| compound | space group | method | result |
|---|---|---|---|
| La6Au2C | P21/c | r²SCAN | calculated band gap with spin-orbit coupling 0.00 eV |
| Sr2LaTaO6 | C2/m | r²SCAN | nearest neighbours (Ta–O) 2.00 Å; nearest neighbours (La–O) 2.37 Å; nearest neighbours (Sr–O) 2.51 Å |
| Rb2AgHg | P21/m | r²SCAN | wavelength (dip in reflectance) 530 nm; reflectance (dip in reflectance) 35 % |
| Rb2TcCl2F4 | C2/m | r²SCAN | energy above hull 46 meV/atom; cohesive energy 3.97 eV/atom; density 3.62 g/cm³ |